First-principles data

AgGaSeS (space group I2₁2₁2₁)
functional: r2SCAN meta-GGA
single-axis rms displacement u_rms (Ag, 298 K): 0.183 Å
single-axis rms displacement u_rms (Ga, 298 K): 0.111 Å
single-axis rms displacement u_rms (Se, 298 K): 0.123 Å
single-axis rms displacement u_rms (S, 298 K): 0.119 Å

Sr₃Ir₄Sn₄ (space group I4̄3m)
functional: r2SCAN meta-GGA
single-axis rms displacement u_rms (Sr, 298 K): 0.118 Å
single-axis rms displacement u_rms (Ir, 298 K): 0.074 Å
single-axis rms displacement u_rms (Sn, 298 K): 0.085 Å

InNbO4 (space group P2/c)
functional: r2SCAN meta-GGA
single-axis rms displacement u_rms (In, 298 K): 0.068 Å
single-axis rms displacement u_rms (Nb, 298 K): 0.062 Å
single-axis rms displacement u_rms (O, 298 K): 0.079 Å

CaMg₃O₄ (space group Pmmm)
functional: r2SCAN meta-GGA
single-axis rms displacement u_rms (Ca, 298 K): 0.060 Å
single-axis rms displacement u_rms (Mg, 298 K): 0.072 Å
single-axis rms displacement u_rms (O, 298 K): 0.073 Å

perovskite HoCrO₃
functional: r2SCAN+U
single-axis rms displacement u_rms (Ho, 298 K): 0.062 Å
single-axis rms displacement u_rms (Cr, 298 K): 0.052 Å
single-axis rms displacement u_rms (O, 298 K): 0.070 Å

BaCu₂O₃ (space group Cmmm)
functional: r2SCAN meta-GGA
single-axis rms displacement u_rms (Ba, 298 K): 0.086 Å
single-axis rms displacement u_rms (Cu, 298 K): 0.081 Å
single-axis rms displacement u_rms (O, 298 K): 0.098 Å

tetragonal Na3SbS4 (space group P-421c)
functional: r2SCAN meta-GGA
single-axis rms displacement u_rms (Na, 298 K): 0.213 Å
single-axis rms displacement u_rms (Sb, 298 K): 0.123 Å
single-axis rms displacement u_rms (S, 298 K): 0.156 Å

ZrSi₆₄ (space group P4̄3m)
functional: r2SCAN meta-GGA
single-axis rms displacement u_rms (Zr, 298 K): 0.063 Å
single-axis rms displacement u_rms (Si, 298 K): 0.078 Å